First-principles data

crystal; case; method; remark; electron barrier (interface that the polarization points away from) [eV]; electron barrier (interface that the polarization points toward) [eV]; hole barrier (interface that the polarization points away from) [eV]; hole barrier (interface that the polarization points toward) [eV]
polar orthorhombic Hf0.5Zr0.5O2(001) thin film (space group Pca2_1) with niobium (001) top and bottom electrodes shorted together; 8 cation planes thick, ordered alloy, bcc Nb strained to fit the film, abrupt single-domain model, polarization counted from cubic fluorite; PBEsol on r2SCAN+rVV10 geometries; the same calculation in HSE06 missed its lab check; 1.16; 0.89; 2.88; 3.14
ferroelectric Pca2_1 ZrO2(001) film sandwiched between Ti-terminated TiN(111) electrodes under short-circuit conditions; 8 cation planes thick, rock-salt TiN strained to fit the film, abrupt single-domain model, polarization counted from cubic fluorite, with 1/2 O added and 1/2 H added for each outermost cation at its top interface, polarized toward the top interface; PBEsol on r2SCAN+rVV10 geometries; the same calculation in HSE06 missed its lab check; 0.72; 0.59; 3.16; 3.29
a shorted capacitor of tetragonal (P4mm) BaTiO3 (001) between Pt(001) electrodes; 17 cation planes thick, ending in BaO, fcc Pt strained to fit the film, abrupt single-domain model, with Ca in place of all the outermost cations at its top interface, polarized away from the top interface, reached by spontaneous reversal from the opposite polarity; LDA on r2SCAN+rVV10 geometries; the same calculation in HSE06 missed its lab check; 0.73; 0.87; 1.06; 0.92
ferroelectric Pca2_1 Hf0.5Zr0.5O2(001) film sandwiched between Ta-terminated TaN(111) electrodes under short-circuit conditions; 8 cation planes thick, ordered alloy, rock-salt TaN strained to fit the film, abrupt single-domain model, polarization counted from cubic fluorite, with 1 O removed for each outermost cation at its top interface, polarized away from the top interface; LDA on r2SCAN+rVV10 geometries; the same calculation in HSE06 missed its lab check; 1.21; 1.55; 2.79; 2.45
ferroelectric Pca2_1 Hf0.5Zr0.5O2(001) film sandwiched between O-terminated IrO2(100) electrodes under short-circuit conditions; 8 cation planes thick, ordered alloy, rutile IrO2 strained to fit the film, abrupt single-domain model, polarization counted from cubic fluorite, with 1 O added for each outermost cation at its top interface, polarized toward the top interface; spin-polarized r2SCAN+rVV10 on geometries relaxed without spin; "the same calculation in HSE06 missed its lab check; carriers spilled into the film in r2SCAN+rVV10, so barriers and fields reflect a pinned band edge, not the interface"; 3.71; 5.12; 0.95; -0.46
a shorted capacitor of wurtzite Zn0.67Mg0.33O (0001) between N-ended ZrN(111) electrodes; 8 cation planes thick, ordered alloy with zigzag chains of the rarer cation, rock-salt ZrN strained to fit the film, abrupt single-domain model; HSE06 band edges on the r2SCAN+rVV10 line-up; "this method missed its lab check; an electrode reconstructed; a band edge is near the Fermi level in r2SCAN+rVV10, so carriers may spill into the film"; 1.25; 0.62; 2.22; 2.85
short-circuited Au(111)/wurtzite Ga0.67Sc0.33N(0001)/Au(111) capacitor; 8 cation planes thick, ordered alloy with zigzag chains of the rarer cation, fcc Au strained to fit the film, abrupt single-domain model; HSE06 band edges on the r2SCAN+rVV10 line-up; this method missed its lab check; 2.67; 2.12; 1.61; 2.17
a shorted capacitor of tetragonal (P4mm) PbZr0.5Ti0.5O3 (001) between VN(001) electrodes; 17 cation planes thick, ending in PbO, ordered alloy, rock-salt VN strained to fit the film, abrupt single-domain model; spin-polarized r2SCAN+rVV10 on geometries relaxed without spin; "the same calculation in HSE06 missed its lab check; carriers spilled into the film in r2SCAN+rVV10, so barriers and fields reflect a pinned band edge, not the interface"; -0.06; 0.62; 2.86; 2.18
CoAl(001)/PbZr0.5Ti0.5O3(001)/CoAl(001) capacitor (P4mm film, Co-terminated electrodes) under short-circuit boundary conditions; 16 cation planes thick, ending in (Zr,Ti)O2 below and PbO above, ordered alloy, CsCl-type CoAl strained to fit the film, abrupt single-domain model, polarized toward the top interface; spin-polarized r2SCAN+rVV10 on geometries relaxed without spin; "the same calculation in HSE06 missed its lab check; sensitive to spin"; 1.12; 0.50; 1.70; 2.32
short-circuited Ni(111)/wurtzite Al0.75Y0.25N(0001)/Ni(111) capacitor; 8 cation planes thick, ordered alloy with zigzag chains of the rarer cation, fcc Ni strained to fit the film, abrupt single-domain model; RPBE on r2SCAN+rVV10 geometries; the same calculation in HSE06 missed its lab check; 1.18; 1.58; 1.66; 1.27
a shorted capacitor of wurtzite GaN (0001) between Mo-ended MoN(0001) electrodes; 8 cation planes thick, NiAs-type MoN strained to fit the film, single domain; PBEsol in Quantum ESPRESSO on r2SCAN+rVV10 geometries; "the same calculation in HSE06 missed its lab check; an interface reacted; a band edge is near the Fermi level in r2SCAN+rVV10, so carriers may spill into the film; in GaN, electron barriers came out too high and hole barriers too low"; -0.35; 0.20; 2.26; 1.71
MFM capacitor at V = 0 (film: Pca21 ZrO2 (111), both electrodes: Ru (0001)); 6 cation planes thick, hcp Ru strained to fit the film, abrupt single-domain model, polarization counted from cubic fluorite, with 1/2 F added for each outermost cation at its top interface, polarized away from the top interface; HSE06 band edges on the r2SCAN+rVV10 line-up; this method missed its lab check; 2.10; 2.31; 3.46; 3.24
polar orthorhombic Hf0.5Zr0.5O2(111) thin film (space group Pca2_1) with platinum (111) top and bottom electrodes shorted together; 6 cation planes thick, ordered alloy, fcc Pt strained to fit the film, abrupt single-domain model, polarization counted from cubic fluorite, with Si in place of all the outermost cations at its top interface, polarized toward the top interface; PBEsol with a finer k-mesh on r2SCAN+rVV10 geometries; "the same calculation in HSE06 missed its lab check; an electrode reconstructed; rough, as the potential in the film isn't linear"; 1.97; 1.55; 2.00; 2.41
MFM capacitor at V = 0 (film: Pca21 ZrO2 (001), both electrodes: W (110)); 8 cation planes thick, bcc W strained to fit the film, abrupt single-domain model, polarization counted from cubic fluorite, with 1 O removed for each outermost cation at its top interface, polarized toward the top interface; PBEsol on r2SCAN+rVV10 geometries; the same calculation in HSE06 missed its lab check; 1.16; 0.40; 2.70; 3.46
polar tetragonal (P4mm) PbTiO3(001) slab between the (001) faces of two short-circuited rhodium electrodes; 16 cation planes thick, ending in TiO2 below and PbO above, fcc Rh strained to fit the film, abrupt single-domain model, polarized toward the top interface; HSE06 band edges on the r2SCAN+rVV10 line-up; this method missed its lab check; 1.38; 1.36; 1.56; 1.57
a shorted capacitor of polar (Pca21) Hf0.5Zr0.5O2 (001) between Mo(110) electrodes; 8 cation planes thick, ordered alloy, bcc Mo strained to fit the film, abrupt single-domain model, polarization counted from cubic fluorite, with V in place of all the outermost cations and 1/2 O added for each outermost cation at its top interface, polarized toward the top interface; PBEsol with a finer k-mesh on r2SCAN+rVV10 geometries; "the same calculation in HSE06 missed its lab check; sensitive to spin"; 1.43; 2.00; 2.63; 2.06
wurtzite-type ZnO(0001) capacitor with Hf-terminated HfN(111) electrodes at zero bias; 8 cation planes thick, rock-salt HfN strained to fit the film, single domain; PBEsol on r2SCAN+rVV10 geometries; "the same calculation in HSE06 missed its lab check; an interface reacted; sensitive to the k-mesh; a band edge is near the Fermi level in r2SCAN+rVV10, so carriers may spill into the film"; -0.41; -0.57; 1.12; 1.28
shorted capacitor of polar (Pca21) Hf0.5Zr0.5O2 (001) on Ti-ended TiN(111) and under Al(111); 8 cation planes thick, ordered alloy, rock-salt TiN and fcc Al strained to fit the film, abrupt single-domain model, polarization counted from cubic fluorite, polarized away from the top interface; PBEsol on r2SCAN+rVV10 geometries; "the same calculation in HSE06 missed its lab check; the top electrode is strained by up to 6.9%; an electrode reconstructed; the film became distorted at an interface"; 1.09; 0.29; 2.89; 3.69
RhAl(001)/KNbO3(001)/RhAl(001) capacitor (P4mm film, Rh-terminated electrodes) under short-circuit boundary conditions; 16 cation planes thick, ending in NbO2 below and KO above, CsCl-type RhAl strained to fit the film, abrupt single-domain model, polarized toward the top interface, reached by spontaneous reversal from the opposite polarity; RPBE on r2SCAN+rVV10 geometries; "the same calculation in HSE06 missed its lab check; the electrode is strained by up to 5.6%; sensitive to the k-mesh; carriers spilled into the film in r2SCAN+rVV10, so barriers and fields reflect a pinned band edge, not the interface"; -0.05; -0.22; 1.70; 1.86
shorted capacitor with a tetragonal BaTiO3 (001) ferroelectric layer (P4mm) on SrRuO3(001) with SrO termination and under Au(001); 17 cation planes thick, ending in TiO2, cubic perovskite SrRuO3 and fcc Au strained to fit the film, abrupt single-domain model, polarized away from the top interface; spin-polarized r2SCAN+rVV10 on geometries relaxed without spin; "the same calculation in HSE06 missed its lab check; sensitive to the k-mesh; a band edge is near the Fermi level in r2SCAN+rVV10, so carriers may spill into the film"; 0.15; 0.11; 2.08; 2.12
MFM capacitor at V = 0 (film: Pca21 Hf0.5Zr0.5O2 (001), both electrodes: W (110)); 8 cation planes thick, ordered alloy, bcc W strained to fit the film, abrupt single-domain model, polarization counted from cubic fluorite, with Mg in place of all the outermost cations and 1 O removed for each outermost cation at its top interface, polarized toward the top interface; PBEsol with a finer k-mesh on r2SCAN+rVV10 geometries; "the same calculation in HSE06 missed its lab check; the film became distorted at an interface"; 1.39; 2.07; 2.66; 1.98
polar orthorhombic Hf0.5Zr0.5O2(111) thin film (space group Pca2_1) with iridium (111) top and bottom electrodes shorted together; 6 cation planes thick, ordered alloy, fcc Ir strained to fit the film, abrupt single-domain model, polarization counted from cubic fluorite, with 1/2 H added for each outermost cation at its top interface, polarized toward the top interface; PBEsol on r2SCAN+rVV10 geometries; the same calculation in HSE06 missed its lab check; 1.80; 1.71; 2.23; 2.32
a shorted capacitor of polar (Pca21) Hf0.5Zr0.5O2 (111) between Ru(0001) electrodes; 6 cation planes thick, ordered alloy, hcp Ru strained to fit the film, abrupt single-domain model, polarization counted from cubic fluorite, with Al in place of the metal of the electrode's first plane at its top interface, polarized toward the top interface; HSE06 band edges on the r2SCAN+rVV10 line-up; this method missed its lab check; 2.14; 1.82; 3.59; 3.91
a shorted capacitor of polar (Pca21) HfO2 (001) between Ti-ended TiN(111) electrodes; 8 cation planes thick, rock-salt TiN strained to fit the film, abrupt single-domain model, polarization counted from cubic fluorite, with 1 O removed for each outermost cation at its top interface, polarized toward the top interface; r2SCAN+rVV10; "the same calculation in HSE06 missed its lab check; electrons in the film probably pin an interface's barrier"; 1.04; 0.31; 3.88; 4.62